First-principles data

- Sc2Ir5GaB2 (P4/mbm): r2SCAN meta-GGA ε″ (interband, 3 eV) 15, ε″ (interband, 5 eV) 13
- CaMg3In9 (C2/m): r2SCAN meta-GGA ε″ (interband, 0.5 eV) 177, ε″ (interband, 0.75 eV) 101, ε″ (interband, 1 eV) 61, ε″ (interband, 1.25 eV) 44, ε″ (interband, 1.5 eV) 34, ε″ (interband, 2 eV) 24
- BaPt2Ge2 (C2/c): r2SCAN meta-GGA ε″ (interband, 0.5 eV) 29, ε″ (interband, 0.75 eV) 26, ε″ (interband, 1 eV) 29, ε″ (interband, 1.25 eV) 26, ε″ (interband, 1.5 eV) 19, ε″ (interband, 2 eV) 14
- Sr2ScPd4Sb3 (P-4m2): r2SCAN meta-GGA ε″ (interband, 3 eV) 9.8, ε″ (interband, 5 eV) 6.7
- Mn2TiGe (Fm-3m): r2SCAN meta-GGA ε″ (interband, 0.5 eV) 17, ε″ (interband, 0.75 eV) 33, ε″ (interband, 1 eV) 37, ε″ (interband, 1.25 eV) 21, ε″ (interband, 1.5 eV) 19, ε″ (interband, 2 eV) 19
- YO (R-3m): r2SCAN meta-GGA ε″ (interband, 0.5 eV) 27, ε″ (interband, 0.75 eV) 14, ε″ (interband, 1 eV) 9.9, ε″ (interband, 1.25 eV) 8.2, ε″ (interband, 1.5 eV) 7.5, ε″ (interband, 2 eV) 10
- Rh2NiGe (Fmmm): r2SCAN meta-GGA ε″ (interband, 0.5 eV) 64, ε″ (interband, 0.75 eV) 50, ε″ (interband, 1 eV) 41, ε″ (interband, 1.25 eV) 37, ε″ (interband, 1.5 eV) 34, ε″ (interband, 2 eV) 29
- Er6Zn23 (Fm-3m): r2SCAN meta-GGA ε″ (interband, 3 eV) 17, ε″ (interband, 5 eV) 5.8
- Zr2TaNbGe2 (Immm): r2SCAN meta-GGA ε″ (interband, 3 eV) 15, ε″ (interband, 5 eV) 10
- Hf4BSe5 (C2/m): r2SCAN meta-GGA ε″ (interband, 3 eV) 7.0, ε″ (interband, 5 eV) 6.7
- Ca2YPt3 (Cmmm): r2SCAN meta-GGA ε″ (interband, 0.5 eV) 16, ε″ (interband, 0.75 eV) 11, ε″ (interband, 1 eV) 24, ε″ (interband, 1.25 eV) 35, ε″ (interband, 1.5 eV) 29, ε″ (interband, 2 eV) 12
- MgCu4P3 (P4/mmm): r2SCAN meta-GGA ε″ (interband, 3 eV) 14, ε″ (interband, 5 eV) 11
- KMnTe2 (I-4m2): r2SCAN+rVV10 ε″ (interband, 3 eV) 2.7, ε″ (interband, 5 eV) 6.3
- Y2IrCu2 (C2/c): r2SCAN meta-GGA ε″ (interband, 0.5 eV) 64, ε″ (interband, 0.75 eV) 49, ε″ (interband, 1 eV) 36, ε″ (interband, 1.25 eV) 26, ε″ (interband, 1.5 eV) 22, ε″ (interband, 2 eV) 18
- Pd3PtSb (C2/m): r2SCAN meta-GGA ε″ (interband, 0.5 eV) 96, ε″ (interband, 0.75 eV) 55, ε″ (interband, 1 eV) 40, ε″ (interband, 1.25 eV) 31, ε″ (interband, 1.5 eV) 22, ε″ (interband, 2 eV) 16
- Y6Ge2TeSe3 (C2/m): r2SCAN+rVV10 ε″ (interband, 3 eV) 7.4, ε″ (interband, 5 eV) 7.9